## zinc-blende BAs, chromium interstitial
r²SCAN with HSE06 band edges results
remark: a lower state may be missing; such peaks were too low in GaN
emission peak energy for radiative electron capture in charge state +1: 1.09 eV

## ordered Hf0.5Zr0.5O2 in Cmmm, phosphorus atom occupying a hafnium lattice site
r²SCAN with HSE06 band edges results
remark: such peaks were too low in GaN; this method missed its lab check on levels
PL band maximum ħω_max for radiative capture of a VBM hole in charge state -1: 1.58 eV